Computed values

Cu₂SnP₂ [P-3m1, #164], (10-11) slab, 11.8 Å film
functional: DFT-HSE06
electronic density of states near the Fermi level (within about 0.2 eV): 0.318 states/eV per atom

Sc2Pt2Ga3Al [Cm], (010) surface, 8.4 Å film
functional: r2SCAN+SOC
electronic density of states near the Fermi level (within about 0.2 eV): 0.440 states/eV per atom

TiNb₂Ru₃ [P-3m1, #164]
functional: DFT-PBEsol
electronic density of states near the Fermi level (within about 0.2 eV): 1.302 states/eV per atom

Ru₂PtAg [R3m, #160], (11-20) slab, 8.1 Å film
functional: DFT-HSE06
electronic density of states near the Fermi level (within about 0.2 eV): 0.657 states/eV per atom

PtPdNi2 [R-3m], (11-20) surface, 8.0 Å film
functional: WC
electronic density of states near the Fermi level (within about 0.2 eV): 1.610 states/eV per atom
spin polarization near the Fermi level: -68.61 %
largest local spin magnetic moment μ_spin: 0.938 Bohr magnetons

Ag₃Al [P-6m2, #187]
functional: DFT-HSE06
remark: doubtful: the k-mesh, or the interpolation on it, may be too coarse
electronic density of states near the Fermi level (within about 0.2 eV): 0.216 states/eV per atom
average band velocity magnitude at EF: 10.33 10⁵ m/s

Ta4W2Mo3 [P-3m1], (10-10) surface, 7.8 Å film
functional: DFT-HSE06
electronic density of states near the Fermi level (within about 0.2 eV): 0.695 states/eV per atom

Ti4Fe5Ga [P4/mmm]
functional: DFT-PBEsol
electronic density of states near the Fermi level (within about 0.2 eV): 0.415 states/eV per atom

Mg₅Rh₄Pd [P4/mmm, #123], (110) slab, 4.4 Å film
functional: MS1
electronic density of states near the Fermi level (within about 0.2 eV): 1.209 states/eV per atom

Mg₄In₃Ga [P4/mmm, #123], (110) slab, 4.5 Å film
functional: DFT-HSE06
remark: doubtful
electronic density of states near the Fermi level (within about 0.2 eV): 0.310 states/eV per atom

PbO2, (010) film, about 15 Å thick, with S for the outermost O
functional: DFT-HSE06
electronic density of states near the Fermi level (within about 0.2 eV): 0.090 states/eV per atom

Hf₂CrN₃ [Immm, #71], (010) slab, 8.9 Å film
functional: N12
electronic density of states near the Fermi level (within about 0.2 eV): 0.246 states/eV per atom
spin polarization near the Fermi level: -58.08 %
largest local spin magnetic moment μ_spin: 3.147 Bohr magnetons

Y₂PtTe [R-3m, #166], (11-20) slab, 8.2 Å film
functional: DFT-r2SCAN
electronic density of states near the Fermi level (within about 0.2 eV): 0.488 states/eV per atom

Ca₄PtAu [P4/mmm, #123], (101) slab, 16.2 Å film
functional: DFT (LDA)
electronic density of states near the Fermi level (within about 0.2 eV): 0.412 states/eV per atom

RuPt [P-6m2, #187], (11-20) slab, 8.2 Å film
functional: DFT (LDA)
electronic density of states near the Fermi level (within about 0.2 eV): 1.460 states/eV per atom

Nb5S4 [I4/m], (101) surface, 9.3 Å film
functional: DFT-PBEsol
electronic density of states near the Fermi level (within about 0.2 eV): 0.669 states/eV per atom